Compound	Space group	System	Method	Remark	Result
monoclinic hafnium(IV) oxide	P2_1/c	lead at the hafnium position (Pb_Hf), net spin 0 μB at charge 0 and 1 μB at charge -1	DFT (r2SCAN)	one charge is never the lowest (negative U); such values missed their lab check	lattice relaxation energy in charge state 0, starting from the relaxed structure of charge state -1 1.04 eV; dimensionless Huang–Rhys coupling constant S for the defect relaxing in charge state 0 from its charge -1 geometry 19; effective vibrational quantum ħΩ at charge 0 along the generalized coordinate Q between charge states 0 and -1 49 meV; lattice relaxation energy in charge state -1, starting from the relaxed structure of charge state 0 1.08 eV; dimensionless Huang–Rhys coupling constant S for the defect relaxing in charge state -1 from its charge 0 geometry 21; effective vibrational quantum ħΩ at charge -1 along the generalized coordinate Q between charge states 0 and -1 46 meV
(0001) surface of ruthenium with every fcc hollow occupied by one hydrogen atom	-	C atom (in C2H2F3O2; bonded to H, 2 O and C) of reacted CF3COOH (turned into C2H2F3O2 (with H from the slab, on Ru)), coverage 0.99 per nm²	r²SCAN ΔSCF on r²SCAN+rVV10 geometries	not checked against measurements; other products may be lower	C 1s core-level shift (CLS) referenced to C with 2 O and one C as neighbors in the free CF3COOH molecule, with the surface's pre-adsorption work function added -3.40 eV; C 1s core-level shift in the initial-state approximation (referenced to C bonded to 2 O and C in gas-phase CF3COOH, with the pre-adsorption work function added) -0.54 eV; final-state relaxation component of the C 1s chemical shift referenced to C bonded to 2 O and C in the free CF3COOH molecule after adding the work function of the surface without the adsorbate -2.86 eV
low quartz (silicon(IV) oxide)	-	rhenium at the silicon position (Re_Si), net spin 2 μB at charge +1 and 1 μB at charge 0	DD-r²SCAN	such barriers missed their lab check, and real ones can be far lower	activation barrier for capture of an electron at charge +1, Marcus model 2.17 eV
underdense amorphous InGaZnO4 of density 5.24 g/cm³	-	In atom (bonded to 6 O; 3.37 Å from the defect) at interstitial H (charge -1; as a hydroxyl; nearest metals Zn at 2.5 Å, In at 2.7 Å, In at 2.9 Å, Zn at 3.0 Å and In at 3.4 Å)	HSE06 on r²SCAN geometries	such values missed their lab check, which had only other elements; a learned potential made the glass; the structure isn't a minimum in HSE06; it may ionize in a larger cell; metals trap two of the electrons, and in HSE06 such forms are almost never as stable as charge +1	C_Q(¹¹⁵In) 248 MHz
θ-aluminum(III) oxide	C2/m	migration of the arsenic interstitial, path: the lowest for long-range travel along one line, charge -1	DFT (r2SCAN)	not checked against measurements	migration energy barrier 0.26 eV
clean (110) surface of tungsten	-	tetrakis(dimethylamido)hafnium adsorbed on a full inhibitor layer of bis(dimethylamino)dimethylsilane (bound by SiMe2(NMe2)2 → SiC4H12N* + C2H6N*; 1.3 per nm²), less one molecule per cell,, 1.48 nm² cell	transition-state theory on rev-vdW-DF2//r²SCAN+rVV10	not checked against measurements; with estimated vibrations	activation energy for molecular desorption from the Arrhenius equation at 250 °C 2.04 eV; decadic logarithm of the molecular desorption rate constant in s⁻¹ at 150 °C -0.6; decadic logarithm of the molecular desorption rate constant in s⁻¹ at 250 °C 4.0; decadic logarithm of the molecular desorption rate constant in s⁻¹ at 350 °C 7.2
one Ti atom filling a single Si vacancy 0.6 Å beneath the Co/Si-terminated (100) facet of CoSi	-	-	r²SCAN+rVV10 on rescaled rev-vdW-DF2 geometries	the same calculation in rev-vdW-DF2 missed its lab check on pure metals; the slab may have a lower magnetic state	E_segr from a like site at 4.4 Å depth to this site (negative if exothermic) -0.28 eV
Ti3B4	Immm	r2SCAN structure, axes a < b < c	hybrid DFT (HSE06)	-	ρ₀λ product along a (constant mean free path approximation) 8.79 ×10⁻¹⁶ Ω m²; (ρ₀λ)_b, constant mean free path 20.6 ×10⁻¹⁶ Ω m²; ρ₀λ product along c (constant mean free path approximation) 24.6 ×10⁻¹⁶ Ω m²; ρ_0λ from the directionally averaged conductivity in the constant-mean-free-path approximation 14.8 ×10⁻¹⁶ Ω m²
calcium disilicide	R-3m	calcium vacancy (V_Ca)	RPBE + dilute-defect thermodynamics	not checked against measurements	low-temperature effective formation energy at exact stoichiometry 0.75 eV
gas-phase reaction Ge(NMe2)2(OiPr)2 → Ge(NMe2)(OiPr)2 + NMe2	-	-	CCSD(T)//PBE0-D3(BJ)	not checked against measurements	enthalpy of bond dissociation at 298 K 328.3 kJ mol⁻¹
isolated Ru adatom on Mo(110) with 25% Sn in the top layer	-	-	transition-state theory on RPBE with r²SCAN+rVV10's prefactor	not checked against measurements; the added element's arrangement is assumed; the prefactor is assumed, and may be tenfold off	exchange frequency per pathway with a surface atom at 25 °C 0.20 s⁻¹; exchange frequency per pathway with a surface atom at 100 °C 74 s⁻¹; exchange frequency per pathway with a surface atom at 250 °C 61000 s⁻¹; exchange frequency per pathway with a surface atom at 400 °C 2.5e+06 s⁻¹
elemental silicon	Fd-3m	N_Si at the extrinsic Frank partial, Burgers vector 1/3⟨111⟩, line along ⟨110⟩, fault plane (111), core structure: 5/7 ring, with every atom fourfold, one defect per 15.4 Å of line	dielectric-dependent r²SCAN hybrid on r²SCAN geometries	the same calculation in r2SCAN missed its lab check	defect–dislocation binding energy for q = 0, positive for attraction 2.49 eV